Calculated properties

formula; space group; case; theory; result
ScZr4Se8; R-3m; neutral Zr vacancy (site 1 of 2), 26-atom cell; r2SCAN; electronic density of states near the Fermi level (within about 0.4 eV) 0.208 states/eV per atom
Ni₃CuAl₃; R3m; -; PET-OMat-S (machine-learned potential); volume per atom 12.8 A^3/atom